First-principles data

Within WC, NbLuSe$_{6}$ in #6 is found to have a DOS within ~0.2 eV of E$_{F}$ of 0.251 states/eV per atom.

Within DFT-PBEsol, the (100) surface of TiTaN in Cmmm (14.0 Å film) is found to have a DOS within ~0.2 eV of E$_{F}$ of 0.683 states/eV per atom.

Within DFT-PBE, a 2D form of CdI2-type VTe$_{2}$ (3 ML) is found to have a DOS within ~0.2 eV of E$_{F}$ of 0.655 states/eV per atom, a spin polarization near the Fermi level of -2.69 % and a highest spin moment of any atom of 0.687 μ_B.

A 2D form of Hf$_{2}$SSe$_{2}$Te in #6 (thickness 1 layer) was studied in PBE+D3(BJ) (remark: doubtful), where its DOS within ~0.2 eV of E$_{F}$ equals 0.102 states/eV per atom.

The (001) surface of VTa$_{2}$C$_{3}$ in #71 (9.2 Å thick layer) was studied in DFT-PBEsol (remark: doubtful), where its DOS within ~0.2 eV of E$_{F}$ equals 0.575 states/eV per atom.

The (001) surface of marcasite-type CrSb$_{2}$ (6.3 Å thick layer) was studied in DFT-PBE, where its DOS within ~0.2 eV of E$_{F}$ equals 0.543 states/eV per atom, its spin polarization near the Fermi level equals 2.61 % and its highest spin moment of any atom equals 3.896 μ_B.

Within DFT (r2SCAN), hcp Ru in #194 is found to have a DOS within ~0.2 eV of E$_{F}$ of 0.773 states/eV per atom.

The (100) surface of Al$_{3}$Ga in #11 (13.3 Å thick layer) was studied in PBEsol+D3(BJ), where its DOS within ~0.2 eV of E$_{F}$ equals 0.418 states/eV per atom.

A (10$\bar{1}$0)-oriented slab of Ti (~13 Å thick) was studied in DFT-PBE, where its DOS within ~0.2 eV of E$_{F}$ equals 1.571 states/eV per atom.

AgSb2AlSe5 in P3m1 was studied in optB88-vdW, where its DOS within ~0.2 eV of E$_{F}$ equals 0.149 states/eV per atom.

The (11$\bar{2}$0) surface of CSi$_{3}$ in #156 (10.1 Å thick layer) was studied in r2SCAN+rVV10, where its DOS within ~0.2 eV of E$_{F}$ equals 0.108 states/eV per atom.

A (001)-oriented slab of LaSe (thickness ~9 Å, Lu replacing the outermost La atoms) was studied in DFT-PBE, where its DOS within ~0.2 eV of E$_{F}$ equals 0.446 states/eV per atom.